Computed values

Cu4SnP10 (R3m), (01-12) slab, outermost layer a half-occupied layer of CuP2, subsurface Cu2P2 by r2SCAN => WF 5.2 eV